Computed values

| Compound | Space group | System | Functional | Computed smallest direct gap [eV] |
|---|---|---|---|---|
| HfS3 (hafnium trisulfide) | - | 2D slab, +2.4% biaxial strain in its plane | GLLB-SC | 2.312 |
| strontium lead zirconium oxide (SrPbZr2O6) | I-42m | +3% biaxial strain in the (001) plane | mBJ | 4.278 |